Within WC, tetragonal Fe5ZrSc4 in P4/mmm, no. 123 (pressure: 6 GPa) is found to have a DOS near EF (about ±0.2 eV) of 1.111 states/eV per atom and a largest local spin magnetic moment μ_spin of 1.605 μB.
Within HSE, orthorhombic CuAg9 in Pmmm, no. 47 (remark: doubtful: the k-mesh, or the interpolation on it, may be too coarse) is found to have a DOS near EF (about ±0.2 eV) of 0.222 states/eV per atom.
Within v2-sregTM, SrFe2Se4 in I4/m (+1.6% biaxial strain in the (001) plane) is found to have a DOS near EF (about ±0.2 eV) of 0.803 states/eV per atom, a spin polarisation in the vicinity of the Fermi level of 27.83 % and a largest local spin magnetic moment μ_spin of 1.922 μB.
orthorhombic ZnMgPb2Se4 in Pmmm, no. 47 was studied in GGA-PBEsol, where its DOS near EF (about ±0.2 eV) equals 0.164 states/eV per atom.
trigonal Sn2NbS5Se in P3m1, no. 156 (ε_[11-20] = -0.75%, uniaxial) was studied in rev-vdW-DF2, where its DOS near EF (about ±0.2 eV) equals 0.275 states/eV per atom, its energy relative to the unstrained structure equals 0.495 meV per atom and its applied uniaxial stress (σ > 0 for tension) equals -0.924 GPa.
FeCo2Ni in I-4m2 (-1.6% biaxial strain in the (001) plane) was studied in HSE, where its DOS near EF (about ±0.2 eV) equals 0.346 states/eV per atom, its spin polarisation in the vicinity of the Fermi level equals -44.71 % and its largest local spin magnetic moment μ_spin equals 3.180 μB.
Within PBEsol+SOC, α-VSr2O4 in I4/mmm, no. 139 ((001) biaxial strain, ε = -1.5%) is found to have a DOS near EF (about ±0.2 eV) of 0.262 states/eV per atom, a largest local spin magnetic moment μ_spin of 0.776 μB and a maximum on-site orbital magnetic moment (absolute value) of 0.017 μB.
Within rev-vdW-DF2, trigonal Ti2NbSSe5 in P3m1, no. 156 ((0001) biaxial strain, ε = +3%) is found to have a DOS near EF (about ±0.2 eV) of 0.491 states/eV per atom, an energy relative to the unstrained structure of 15.67 meV per atom and an average of the two in-plane principal stresses (tension taken as positive) of 3.809 GPa.
cubic SnSc3 in Pm-3m, no. 221 was studied in DFT-LDA, where its DOS near EF (about ±0.2 eV) equals 1.836 states/eV per atom, its avg. Fermi velocity vF equals 1.990 10⁵ m/s, its isotropic shear modulus μ (Hill approximation) equals 34.85 GPa, its Young's modulus E in the Hill approximation equals 90.76 GPa, its elastic stiffness constant C11 equals 107.4 GPa and its elastic stiffness constant C12 equals 61.05 GPa.
trigonal NbTa2SiC4 in P3m1, no. 156 was studied in HSE, where its DOS near EF (about ±0.2 eV) equals 0.189 states/eV per atom.
Within GGA-PBEsol, orthorhombic NiCo2Zr2 in Immm, no. 71 is found to have a DOS near EF (about ±0.2 eV) of 1.149 states/eV per atom.
Within GGA-PBEsol, hexagonal Ag3Cd in P63/mmc, no. 194 ((0001) biaxial strain, ε = +0.75%) is found to have a DOS near EF (about ±0.2 eV) of 0.252 states/eV per atom, an energy relative to the unstrained structure of 0.711 meV per atom and an average of the two in-plane principal stresses (tension taken as positive) of 1.082 GPa.
rhombohedral Al2CuAgAu4 in R-3m, no. 166 (sheared by +4.5% between the [11-20] and [1-100] axes) was studied in GGA-PBEsol, where its DOS near EF (about ±0.2 eV) equals 0.259 states/eV per atom, its energy relative to the unstrained structure equals 4.480 meV per atom and its stress in shear equals 1.989 GPa.
orthorhombic PdO2F in C2221, no. 20 ((010) biaxial strain, ε = +3%) was studied in OFR2, where its DOS near EF (about ±0.2 eV) equals 0.514 states/eV per atom.
Within GAM, tetragonal VSiP in P4/nmm, no. 129 (cell parameters taken from TaSiP) is found to have a DOS near EF (about ±0.2 eV) of 0.269 states/eV per atom.
Ti4Si3Ge in P2/m (+1.5% uniaxial strain along [100]) was studied in WC, where its DOS near EF (about ±0.2 eV) equals 0.548 states/eV per atom, its energy relative to the unstrained structure equals 1.159 meV per atom and its applied uniaxial stress (σ > 0 for tension) equals 1.573 GPa.
NiAs-type SnIr in P63/mmc, no. 194 was studied in r²SCAN+rVV10, where its DOS near EF (about ±0.2 eV) equals 0.365 states/eV per atom and its avg. Fermi velocity vF equals 8.361 10⁵ m/s.
tetragonal Al5PdY in P4/mmm, no. 123 was studied in BLYP, where its DOS near EF (about ±0.2 eV) equals 0.341 states/eV per atom, its isotropic shear modulus μ (Hill approximation) equals 44.51 GPa, its Young's modulus E in the Hill approximation equals 110.3 GPa, its elastic stiffness constant C11 equals 151.9 GPa, its elastic stiffness constant C12 equals 12.65 GPa and its elastic stiffness constant C13 equals 39.85 GPa.
Within HSE, GaAlNAs in P3m1 is found to have a DOS near EF (about ±0.2 eV) of 0.081 states/eV per atom.
tetragonal Au2InSb in P4/mmm, no. 123 was studied in r²SCAN, where its DOS near EF (about ±0.2 eV) equals 0.370 states/eV per atom and its avg. Fermi velocity vF equals 11.15 10⁵ m/s.
rhombohedral Al5As4Sb in R-3m, no. 166 was studied in HSE (remark: doubtful), where its DOS near EF (about ±0.2 eV) equals 0.214 states/eV per atom.
Fe2NiZnN in P4/mmm was studied in SOGGA, where its DOS near EF (about ±0.2 eV) equals 0.742 states/eV per atom, its spin polarisation in the vicinity of the Fermi level equals -20.70 %, its isotropic shear modulus μ (Hill approximation) equals 100.3 GPa, its Young's modulus E in the Hill approximation equals 258.4 GPa, its elastic stiffness constant C11 equals 392.8 GPa and its elastic stiffness constant C12 equals 86.47 GPa.
tetragonal lanthanum monoantimonide in P4/mmm, no. 123 was studied in rSCAN (remark: doubtful), where its DOS near EF (about ±0.2 eV) equals 0.404 states/eV per atom and its avg. Fermi velocity vF equals 3.825 10⁵ m/s.
Within rev-vdW-DF2, cubic tantalum metal in Im-3m, no. 229 is found to have a DOS near EF (about ±0.2 eV) of 1.361 states/eV per atom and an avg. Fermi velocity vF of 5.934 10⁵ m/s.
Within PBEsol+SOC, orthorhombic NiPtFe4 in Cmmm, no. 65 is found to have a DOS near EF (about ±0.2 eV) of 0.926 states/eV per atom, a largest local spin magnetic moment μ_spin of 2.561 μB and a maximum on-site orbital magnetic moment (absolute value) of 0.064 μB.
Within GGA-PBEsol, CrB-type niobium monoboride in Cmcm, no. 63 (ε_[100] = -2%, uniaxial) is found to have a DOS near EF (about ±0.2 eV) of 0.238 states/eV per atom, an avg. Fermi velocity vF of 6.131 10⁵ m/s, an energy relative to the unstrained structure of 6.262 meV per atom and an applied uniaxial stress (σ > 0 for tension) of -9.034 GPa.
Within vdW-DF2, tetragonal Ag3RuSc4 in P4/mmm, no. 123 is found to have a DOS near EF (about ±0.2 eV) of 0.907 states/eV per atom.
Within GGA-PBEsol, hexagonal cadmium(II) selenide in P63/mmc, no. 194 is found to have a DOS near EF (about ±0.2 eV) of 0.054 states/eV per atom.
Within r²SCAN, tetragonal Al3Cr4 in I4/mmm, no. 139 (remark: doubtful) is found to have a DOS near EF (about ±0.2 eV) of 0.230 states/eV per atom, a spin polarisation in the vicinity of the Fermi level of 73.09 % and a largest local spin magnetic moment μ_spin of 2.561 μB.
Within rMS-RPBEl, hexagonal PdHfSb in P-62m, no. 189 ((0001) biaxial strain, ε = +1%) is found to have a DOS near EF (about ±0.2 eV) of 0.726 states/eV per atom, an energy relative to the unstrained structure of 1.604 meV per atom and an average of the two in-plane principal stresses (tension taken as positive) of 1.410 GPa.
MgZrAu in P4/nmm was studied in HSE, where its DOS near EF (about ±0.2 eV) equals 0.256 states/eV per atom, its isotropic shear modulus μ (Hill approximation) equals 50.45 GPa, its Young's modulus E in the Hill approximation equals 123.5 GPa, its elastic stiffness constant C11 equals 143.2 GPa, its elastic stiffness constant C12 equals 48.68 GPa and its elastic stiffness constant C13 equals 51.13 GPa.
tetragonal W5AlTa4 in P4/mmm, no. 123 ((100) in-plane biaxial strain of +2.4%, no out-of-plane cell relaxation) was studied in r²SCAN, where its DOS near EF (about ±0.2 eV) equals 0.735 states/eV per atom, its energy relative to the unstrained structure equals 31.30 meV per atom and its average of the two in-plane principal stresses (tension taken as positive) equals 11.89 GPa.